According to r2SCAN, Ga2(SeO4)3 [R-3] has an electrons per atom (filled shells, O 2p) of 4.8 and a band centre from the valence band top (filled shells, O 2p) of -2.15 eV.
At the r2SCAN level, ZrTiO₄ [No. 88] shows a mean Bader basin volume (Zr) of 9.7 Å³, a mean Bader basin volume (Ti) of 7.3 Å³ and a mean Bader basin volume (O) of 11.9 Å³.
At the r2SCAN level, Nb₂PdGa [No. 123] shows a volume of 16.2 Å³ per atom.
According to r2SCAN+U, MnMoF6 [P-1] has an electrons per atom (filled shells, Mn 3d) of 5.1, a band centre from the valence band top (filled shells, Mn 3d) of -1.70 eV, an electrons per atom (filled shells, Mo 4d) of 3.4, a band centre from the valence band top (filled shells, Mo 4d) of -3.92 eV, an electrons per atom (filled shells, F 2p) of 5.6 and a band centre from the valence band top (filled shells, F 2p) of -4.51 eV.
According to r2SCAN+rVV10, Cs₂ZnPH [No. 11] has a volume of 29.3 Å³ per atom.
According to r2SCAN, SrPd₄In₆ [No. 187] has a mean Bader charge (Sr) of 1.41 e, a mean Bader charge (Pd) of -0.84 e and a mean Bader charge (In) of 0.33 e.
At the r2SCAN level, PdNb₄Se₈ [No. 194] shows a resistivity times mean free path along worst axis of 31.1 ×10⁻¹⁶ Ω m².
According to r2SCAN, the 193Ir Mössbauer spectrum of YScIr [P-62m] has a mean isomer shift against Ir metal of 2.34 mm/s.
At the r2SCAN level, Pt₃Ag₃Au [No. 176] shows a reflectance (450 nm) of 56 %, a reflectance (550 nm) of 62 %, a reflectance (633 nm) of 66 % and a reflectance (650 nm) of 67 %.
At the r2SCAN+rVV10 level, Ca2YScTe4 [P2/m] shows an interband ε2 (0.5 eV) of 1.5, an interband ε2 (0.75 eV) of 1.3, an interband ε2 (1 eV) of 6.2, an interband ε2 (1.25 eV) of 4.7, an interband ε2 (1.5 eV) of 3.3 and an interband ε2 (2 eV) of 1.8.
At the r2SCAN level, LaYSi [No. 129] shows a resistivity times mean free path along worst axis of 33.6 ×10⁻¹⁶ Ω m² and a spin polarisation of current of 41 %.
According to r2SCAN, CaAgCu₂F₈ [No. 82] has a net magnetic moment of 0.08 μB per atom.